First-principles data

compound & symmetry & case & method & result \\
\hline
monoclinic C8H6Se2 & P21/c & - & LDA & volume 11.1 Å³/atom \\
Sc6TeO12 & R-3 & at 8 GPa & WC & calculated smallest direct gap 4.006 eV \\
Pt4SeS5Te2 & P1 & - & rVV10 & energy of formation -0.39 eV/atom \\
tetragonal Ba2HfSe4 & I4/mmm & - & HSEsol & calculated smallest direct gap 1.284 eV \\